{"compound": "Cd6S5Se", "space_group": "P3m1", "method": "AM05", "m_h* (harmonic average over directions) [m0]": 0.356}
{"compound": "BaFe2SnO6", "space_group": "R3", "method": "GGA-PBEsol", "m_h* (harmonic average over directions) [m0]": 1.771, "maximum local spin moment [μB]": 3.667}
{"compound": "MgPb4S3Se2", "space_group": "Cm", "system": "+3% shear strain between [001] and [010]", "method": "mBJ", "m_h* (harmonic average over directions) [m0]": 0.275}
{"compound": "MgZnO2", "space_group": "R3m", "system": "+2.4% biaxial strain in the (0001) plane", "method": "PBEsol+D3(BJ)", "remark": "doubtful", "m_h* (harmonic average over directions) [m0]": 0.675}
{"compound": "CrFeCl3Br3", "space_group": "R3", "method": "DFT-LDA", "remark": "doubtful", "m_h* (harmonic average over directions) [m0]": 2.936}
{"compound": "SnC3O8", "space_group": "C2", "method": "r²SCAN", "remark": "doubtful", "m_h* (harmonic average over directions) [m0]": 3.879}
{"compound": "MgCdZn2O4", "space_group": "P3m1", "system": "+0.75% biaxial strain in the (0001) plane", "method": "GGA-PBEsol", "m_h* (harmonic average over directions) [m0]": 0.478, "energy relative to the unstrained structure [meV per atom]": 0.788, "avg. in-plane stress (+ = tension) [GPa]": 1.225}
{"compound": "HfGe2SiO8", "space_group": "P3m1", "method": "AM05", "m_h* (harmonic average over directions) [m0]": 1.893}
{"compound": "InGa2BN4", "space_group": "Pm", "method": "LAK", "m_h* (harmonic average over directions) [m0]": 0.459}
{"compound": "La2YLuO6", "space_group": "Pm", "method": "GGA-PBEsol", "m_h* (harmonic average over directions) [m0]": 1.808}
{"compound": "zinc blende Si0.5Ge0.5", "method": "r²SCAN", "m_h* (harmonic average over directions) [m0]": 0.159}
{"compound": "W2MoO9", "space_group": "Cmmm", "system": "+2% uniaxial strain along [100], other dimensions held", "method": "GGA-PBE", "remark": "doubtful: the gap is so narrow that the bands may be inverted", "m_h* (harmonic average over directions) [m0]": 1.993}
{"compound": "tetragonal Ru2Si3", "space_group": "P-4c2", "system": "-0.75% biaxial strain in the (001) plane", "method": "GGA-PBEsol", "m_h* (harmonic average over directions) [m0]": 0.358, "energy relative to the unstrained structure [meV per atom]": 2.026, "avg. in-plane stress (+ = tension) [GPa]": -3.079, "experiment": "unstrained Ru2Si3 (orthorhombic, Pbcn): hole mass = 7.5 m_e (Hall mobility and Seebeck)"}
{"compound": "PbCdCl4", "space_group": "P2/m", "method": "GGA-PBE", "m_h* (harmonic average over directions) [m0]": 1.417}
{"compound": "HfC", "space_group": "P63mc", "method": "GGA-PBEsol", "remark": "doubtful", "m_h* (harmonic average over directions) [m0]": 0.922}
{"compound": "Sc2In2AlN5", "space_group": "Imm2", "method": "DFT-LDA", "remark": "doubtful", "m_h* (harmonic average over directions) [m0]": 0.752}
{"compound": "CdMgTe2", "space_group": "P-4m2", "method": "GGA-PBEsol", "m_h* (harmonic average over directions) [m0]": 0.272}
{"compound": "calcium phosphide (Ca3P2)", "space_group": "P-3m1", "system": "-2% uniaxial strain along [11-20]", "method": "GLLB-SC", "m_h* (harmonic average over directions) [m0]": 0.637}
{"compound": "SbNbC2", "system": "sheet, +2.4% uniaxial strain in its plane, at right angles to a shortest lattice vector, other dimensions held", "method": "PBE+SOC", "m_h* (harmonic average over directions) [m0]": 0.700}
{"compound": "ScGaSb2", "space_group": "P3m1", "method": "rSCAN", "m_h* (harmonic average over directions) [m0]": 0.185}
{"compound": "SnSi2Ge3", "space_group": "Cc", "system": "-0.75% biaxial strain in the (001) plane", "method": "GGA-PBE", "m_h* (harmonic average over directions) [m0]": 0.080, "energy relative to the unstrained structure [meV per atom]": 1.466, "avg. in-plane stress (+ = tension) [GPa]": -1.205}
{"compound": "CsBrF", "space_group": "I4/mmm", "method": "GGA-PBE", "remark": "doubtful", "m_h* (harmonic average over directions) [m0]": 2.932}
{"compound": "lithium aluminum selenide (LiAlSe2)", "space_group": "Pna21", "method": "r²SCAN", "m_h* (harmonic average over directions) [m0]": 0.759}
{"compound": "GeSc2Se2Te2", "space_group": "I-4m2", "system": "-1% biaxial strain in the (001) plane", "method": "mBJ", "m_h* (harmonic average over directions) [m0]": 0.207}
{"compound": "SnGe4STe4", "space_group": "R3m", "system": "+1.5% biaxial strain in the (11-20) plane, other dimensions held", "method": "rev-vdW-DF2", "remark": "doubtful", "m_h* (harmonic average over directions) [m0]": 0.237}
{"compound": "LiHNb2O6", "space_group": "R3", "method": "GGA-PBE", "m_h* (harmonic average over directions) [m0]": 1.811}
{"compound": "8H-silicon carbide", "space_group": "P63mc", "method": "GFN1-xTB (tight binding)", "m_h* (harmonic average over directions) [m0]": 0.928, "experiment": "SiC (α, hexagonal, P63mc): hole mass = 1 m_e"}
{"compound": "WTeMo2O12", "space_group": "Cm", "system": "-1.5% biaxial strain in the (001) plane", "method": "optB88-vdW", "remark": "doubtful", "m_h* (harmonic average over directions) [m0]": 1.549}
{"compound": "ordered Al0.5In1.5O3", "space_group": "Cm", "method": "GGA-PBE", "m_h* (harmonic average over directions) [m0]": 1.522}
{"compound": "YAlO3", "space_group": "R32", "system": "-3% uniaxial strain along [0001], other dimensions held", "method": "GGA-PBEsol", "remark": "doubtful", "m_h* (harmonic average over directions) [m0]": 1.683}
{"compound": "K3TaO8", "space_group": "I-42m", "system": "-1.6% biaxial strain in the (001) plane", "method": "SCAN", "remark": "doubtful", "m_h* (harmonic average over directions) [m0]": 3.703}
{"compound": "Ge4S2SeTe", "space_group": "Pm", "system": "+1% biaxial strain in the (001) plane", "method": "rev-vdW-DF2", "m_h* (harmonic average over directions) [m0]": 0.276, "avg. in-plane stress (+ = tension) [GPa]": 0.897}